Computed values

Co3 Fe1 Mn1 Ni3 (space group P-4m2, #115), Cu incorporated on the Co sublattice (Cu_Co) (next to 4 Co, 4 Fe and 4 Ni), x_Cu = 16.7% by LDA => density of states within about 0.4 eV of the Fermi energy 1.158 states/eV per atom, spin polarization P close to the Fermi level -10.61 %, net magnetic moment of the simulation cell (spin only) 21.2 μ_B, maximum atom-resolved spin moment 2.658 μ_B
C3 Ge2 Si4 Sn1 (space group Imm2, #44) by PBE => density of states within about 0.4 eV of the Fermi energy 0.076 states/eV per atom, ΔE_mix vs. Imm2 SnSi4Ge5 and Imm2 SnSi4C5 333.6 meV per atom
rock-salt ThN (space group Fm-3m) by PBEsol+SOC => density of states within about 0.4 eV of the Fermi energy 0.453 states/eV per atom
Re1 W3 (space group R-3m, #166) by r2SCAN => density of states within about 0.2 eV of the Fermi energy 0.643 states/eV per atom, average Fermi velocity 6.953 10⁵ m/s
Bi2 Br1 Cl1 O2 (space group Imma, #74) by SevenNet-l3i5+D3(BJ) (machine-learned potential) => ΔE_mix vs. P4/nmm BiOBr and P4/nmm BiOCl 3.973 meV per atom
Ge1 S1 Se1 Sn1 (space group R3m, #160) by r2SCAN+rVV10 (remark: doubtful) => orientationally averaged effective hole mass (harmonic average) 0.309 m_0
Pb2HfTiO6 (space group P4mm) by r2SCAN => average volume per atom 13 Å^3/atom
wurtzite cadmium oxide, neutral interstitial Xe (Xe_i), 36-atom simulation cell by PBEsol => calculated HOMO-LUMO gap 0.000 eV
Pt2 Si3 (space group P6_3/mmc, #194) by PBE (remark: doubtful: it includes the strain energy of another functional's geometry) => formation energy -0.5 eV atom⁻¹
GeSi7 (space group R3m), As substituting for Ge, under +1% of biaxial strain in the (0001) plane ({111} on the underlying cubic axes), 1 in 4 by r2SCAN (remark: doubtful: it includes the strain energy of another functional's geometry) => energy of substitution 0.4 eV
Ag2 Mg1 (space group C2/m, #12), neutral vacant Ag site (Va_Ag) (site 2 of 3), Ag-rich limit, 36-atom supercell by PET-MAD-S 1.6 (machine-learned potential) => defect formation energy 1.0 eV
Se1 Te7 W4 (space group Pm, #6) by rVV10 => bulk modulus B_0 41 GPa